1. WSeTe (No. 186), 2D form, 2 layers: r²SCAN+rVV10 (remark: doubtful) IP 4.12 eV
2. thortveitite-type Lu<sub>2</sub>Si<sub>2</sub>O<sub>7</sub>, (110) face, 5.3 Å film: DFT-PBE IP 6.30 eV
3. tetragonal ZrO<sub>2</sub>, (100) face, 9.1 Å film: vdW-DF IP 5.18 eV
4. Mg4ZnO5 (C2/m), (100) surface, 12.9 Å film: DFT-PBEsol IP 4.32 eV
5. HAlSO, sheet: DFT-PBE IP 5.73 eV
6. 2H-SiC, (10-10) face, 13.4 Å film, hydrogen-capped: DFT (LDA) IP 4.89 eV
7. PdSeO<sub>3</sub> (No. 11), 2D form, 2 layers: DFT (LDA) IP 5.42 eV
8. NaCl, film, in (001) orientation,, about 14 Å thick: DFT-PBEsol IP 6.70 eV
9. GaInSe<sub>2</sub> (No. 8), 2D form, 1 layer: PBE+D3(BJ) IP 5.94 eV
10. orthorhombic tridymite (SiO2) (C2221), (110) surface, 13.1 Å film: DFT-PBE IP 6.46 eV; vs lab value: SiO2 (amorphous): ionisation energy = 9.4 eV
11. Ta<sub>2</sub>O<sub>5</sub> (No. 12), (001) face, 6.9 Å film: DFT (LDA) IP 6.73 eV
12. PAsO<sub>4</sub> (No. 62), 2D form, 1 layer: rev-vdW-DF2 IP 8.87 eV
13. diamond (C), (111) face, 6.2 Å film, hydrogen-capped: DFT-PBE IP 3.83 eV
14. wurtzite GaP (P63mc), (11-20) surface, 7.7 Å film: DFT (LDA) IP 5.74 eV; vs lab value: GaP (F-43m): ionisation energy = 6.01 eV
15. BiSbSe3 (R3m), sheet, 1 layer: PBE+D3 (remark: doubtful) IP 5.61 eV
16. beta-Si<sub>3</sub>N<sub>4</sub>, (0001) face, 5.9 Å film: DFT-HSE06 IP 7.01 eV
17. Zn4S3Se (P3m1), (11-20) surface, 7.6 Å film: DFT (LDA) IP 6.23 eV
18. delafossite CuInO2 (R-3m), (11-20) surface, 5.0 Å film: DFT-HSE06 IP 5.24 eV
19. Zn2SSe (P3m1), (11-20) surface, 7.9 Å film: DFT-PBE IP 6.02 eV
20. c-BN, (110) face, 9.0 Å film: DFT (LDA) IP 7.00 eV
21. Sn<sub>2</sub>SSe<sub>3</sub> (No. 8), 2D form, 1 layer: PBE+D3(BJ) (remark: doubtful) IP 5.97 eV
22. In<sub>4</sub>Se<sub>3</sub>S (No. 8), 2D form, 2 layers: TPSS (remark: doubtful) IP 5.72 eV
23. Ga<sub>2</sub>InP<sub>3</sub> (No. 44), (010) face, 17.7 Å film: HSE06@PBE IP 5.68 eV
24. SnO (No. 31), 2D form, 3 layers: rev-vdW-DF2 IP 5.21 eV; vs lab value: SnO (P4/nmm): ionisation energy = 4.65 eV (film, p-type, measured in air, photoelectron spectroscopy in air)